[HSE06] 4H-SiC [P63mc], B on C's site next to Mg on Si's site (remark: B_C–Mg_Si(+3) can rearrange into a lower defect; B_C–Mg_Si can rearrange into a lower defect; shallow levels aren't counted): maximum stable defect charge q = 3 e